Calculated properties

We ran r²SCAN on scheelite SrWO4 [I41/a] (-3% uniaxial strain along [110]) (remark: doubtful) and found that its electron band mass is 3.22 m₀.
When ordered HfSi₀.₅Ge₀.₅O₄ [I4̄m2] is calculated with PBEsol+U, the electron band mass is 0.55 m₀.
When Mg₂SiO₄ (magnesium orthosilicate) [P3̄m1] ((0001) plane strained biaxially by -0.8%) is calculated with PBEsol+D3(BJ), the electron band mass is 0.40 m₀.
When ordered ZnSe₀.₂Te₀.₈ [I4̄] is calculated with PBEsol+D3, the electron band mass is 0.09 m₀.